When C3 Ge3 Pb1 Si5 in No. 156 is calculated with GFN1-xTB (tight binding), the D(E) averaged from about 0.4 eV below to about 0.4 eV above E_F is 0.092 states/eV per atom. When W3ReSe8 in P-6m2 (+0.8% uniaxial strain along [11-20]) is calculated with DFT-LDA, the D(E) averaged from about 0.4 eV below to about 0.4 eV above E_F is 0.255 states/eV per atom and the maximum site-projected spin moment is 0.000 Bohr magnetons. When In2 Nb1 Se4 Ta1 in No. 187 (under an applied pressure of 3 GPa) is calculated with GGA-PBEsol, the D(E) averaged from about 0.4 eV below to about 0.4 eV above E_F is 0.350 states/eV per atom. When Mo3 S8 V1 in No. 187 is calculated with r²SCAN+rVV10, the D(E) averaged from about 0.4 eV below to about 0.4 eV above E_F is 0.098 states/eV per atom, the spin polarization ratio near the Fermi energy is -39.04 % and the maximum site-projected spin moment is 0.969 Bohr magnetons. When HfV2TiSi8 in Cm is calculated with r²SCAN+rVV10, the D(E) averaged from about 0.4 eV below to about 0.4 eV above E_F is 0.414 states/eV per atom. When CaCo4O8 in R-3m is calculated with GGA-PBE (remark: doubtful), the D(E) averaged from about 0.4 eV below to about 0.4 eV above E_F is 0.541 states/eV per atom. We ran DFT-LDA on Mo3 Nb1 S6 Se6 W2 in No. 189 (remark: doubtful) and found that its D(E) averaged from about 0.4 eV below to about 0.4 eV above E_F is 0.197 states/eV per atom. When Mo1 Nb2 Ru9 in No. 123 (under an applied pressure of 6 GPa) is calculated with r²SCAN, the D(E) averaged from about 0.4 eV below to about 0.4 eV above E_F is 0.965 states/eV per atom. When C3 Hf1 Ta2 in No. 12 ([010] axis strained by +3%, remaining dimensions unchanged) is calculated with GGA-PBE, the D(E) averaged from about 0.4 eV below to about 0.4 eV above E_F is 0.292 states/eV per atom, the strain energy E_s is 17.12 meV per atom and the uniaxial stress (tension positive) is 15.48 GPa. We ran r²SCAN on Ba2 Si5 Sn3 Sr2 in No. 8 (-1% isotropic strain within the (001) plane) and found that its D(E) averaged from about 0.4 eV below to about 0.4 eV above E_F is 0.164 states/eV per atom, its strain energy E_s is 2.346 meV per atom and its half-trace of the in-plane stress tensor (compression negative) is -1.273 GPa. We ran rev-vdW-DF2 on Al4 B2 N3 P3 in No. 156 and found that its D(E) averaged from about 0.4 eV below to about 0.4 eV above E_F is 0.186 states/eV per atom. We ran GGA-PBEsol on WTiNb2O8 in Pm and found that its D(E) averaged from about 0.4 eV below to about 0.4 eV above E_F is 0.472 states/eV per atom. We ran r²SCAN on In1 Li1 O1 in No. 12 and found that its D(E) averaged from about 0.4 eV below to about 0.4 eV above E_F is 0.115 states/eV per atom. When Hf1 Nb1 O8 Ti2 in No. 65 (constrained to the HfTi2VO8 lattice) is calculated with r²SCAN (remark: doubtful), the D(E) averaged from about 0.4 eV below to about 0.4 eV above E_F is 0.349 states/eV per atom. When La3 Ni4 Si4 in No. 71 (+1% biaxial strain in (001), no Poisson relaxation) is calculated with GGA-PBEsol, the D(E) averaged from about 0.4 eV below to about 0.4 eV above E_F is 0.801 states/eV per atom, the strain energy E_s is 2.403 meV per atom and the half-trace of the in-plane stress tensor (compression negative) is 2.323 GPa. We ran PBE+D3(BJ) on Mo3 Re1 S8 in No. 187 and found that its D(E) averaged from about 0.4 eV below to about 0.4 eV above E_F is 0.256 states/eV per atom, its spin polarization ratio near the Fermi energy is 7.97 % and its maximum site-projected spin moment is 0.180 Bohr magnetons.